When In<sub>6</sub>N<sub>3</sub>As<sub>2</sub>Sb (No. 8) is calculated with optB88-vdW (remark: doubtful: it includes the strain energy of another functional's geometry), the energy of formation is 0.00 eV per atom.

We ran PET-OMat-S (machine-learned potential) on Fe<sub>5</sub>CoMn<sub>6</sub> (No. 71) and found that its volume is 11.0 Å³ per atom.